First-principles data

Crystal	System	Functional	Remark	Result
clean Si0.75Ge0.25(001)-2×1, strained to the lattice of Si (−1.0%)	reaction GeH4(g) → GeH3* + H* (dissociative adsorption) at the two atoms of one dimer (bare Ge and bare Ge), 2.36 nm² cell	rev-vdW-DF2//r²SCAN+rVV10	r2SCAN+rVV10 missed its lab check on barriers; one random arrangement of the alloy	Ea from the adsorbed state 0.71 eV; saddle-point energy relative to the separated reactants 0.36 eV; barrier for the reverse reaction 1.76 eV; overall reaction barrier, maximum energy rise from any state to a subsequent state 0.71 eV
NH2/H-terminated AlN(10-10), with one NH2 per surface Al and one H per surface N	reaction N-H* + MgCp2 → N-Mg(C5H5)* + CpH (first ligand exchange), surface supercell of 0.93 nm²	HSE06-D3(BJ)//r²SCAN+rVV10	r2SCAN+rVV10 missed its lab check on barriers; a higher saddle may lie on the way	Ea from the adsorbed state 1.07 eV; saddle-point energy relative to the separated reactants -0.26 eV; reverse barrier from the adsorbed products 0.19 eV; overall energy barrier including desorption (largest rise from any state to a later one) 1.36 eV
α-cristobalite SiO2(101) with 4.9 single silanols per nm²	reaction O-SiH(NMe2)2* + H → O-SiH(NMe2)(NMeCH2)* + H2 (hydrogen abstraction by a radical; following O-H* + SiH(NMe2)3 → O-SiH(NMe2)2* + HNMe2; the grafted Si is bonded to one O of the surface), 1.63 nm² cell	ωB97M-V//r²SCAN+rVV10	not checked against measurements	Ea from the adsorbed state 0.20 eV; saddle-point energy relative to the separated reactants 0.31 eV; reverse barrier from the adsorbed products 0.70 eV; overall energy barrier including desorption (largest rise from any state to a later one) 0.31 eV
dimer-reconstructed Si(100)-(2×1) surface with each dimer atom capped by one H	etch step H2O2(g) → H2O (near the surface, with no covalent bond to it) + O (on the site's own Si and its neighbour Si), with the surface's Si-Si parted (the first reaction of H2O2 near the Si-H end group's bond of (*Si)2(*SiH)SiH), cell area 1.18 nm²	RPBE//r²SCAN+rVV10	r2SCAN+rVV10 missed its lab check on barriers; another bond may react more easily	Ea from the adsorbed state 0.69 eV; transition-state energy vs. reactants at infinite separation 0.84 eV; reverse activation barrier, Ea,rev 5.36 eV; overall activation energy, taken as the largest climb from any state to a later one 0.84 eV
Si0.5Ge0.5(100)-(2×1), with one H on each dimer atom	etch step (*Ge)Ge(OH)3 + H2O(g) + H2O(g) → *GeH + Ge(OH)4(g) + H2O(g) (H2O breaking the last Ge-Ge back bond, with a second H2O as the proton's relay; once the site has reacted with 2 H2O), cell area 1.22 nm²	r²SCAN+rVV10	this method missed its lab check on barriers; a higher saddle may lie on the way; a lower path may exist; one random arrangement of the alloy	Ea from the adsorbed state 1.70 eV; transition-state energy vs. reactants at infinite separation 0.69 eV; reverse barrier from the adsorbed products 1.38 eV
TiN(111):NH (one NH in each N site of the next layer to grow)	reaction N-H* + Ru(EtCp)2 → N-Ru(EtCp)* + EtCpH (Ru(EtCp)2 = bis(ethylcyclopentadienyl)ruthenium), supercell area of 0.93 nm²	RPBE//r²SCAN+rVV10	r2SCAN+rVV10 missed its lab check on barriers; a structure isn't fully relaxed; crowded by its periodic images; the path was followed in a higher electronic state	activation barrier relative to the adsorbed state 3.76 eV; ETS − E(separated reactants) 4.20 eV
GaF3(01-12) at its fivefold site	ligand transfer F* + HCl → Cl* + HF, which hands Cl to a top Ga atom (originally bonded to 5 F), 2.01 nm² cell	rev-vdW-DF2//r²SCAN+rVV10	r2SCAN+rVV10 missed its lab check on barriers; a higher saddle may lie on the way; no saddle was found; the ligand ends on another atom	ΔE‡ relative to the initial state 0.76 eV
amorphous Ta2O5 film surface with an areal OH density of 4.7/nm²	reaction O-H* + MoCl5 → O-MoCl4* + HCl at a full inhibitor layer of butanethiol (bound by BuSH + OH* → C4H9S* + H2O; 3.1 per nm²), supercell area of 1.27 nm²	optB88-vdW//r²SCAN+rVV10	not checked against measurements; from a constrained structure, not a true saddle; one patch of a glass that a learned potential made; the reference layer relaxed to a lower form; the slab has a lower form	activation barrier relative to the adsorbed state 1.31 eV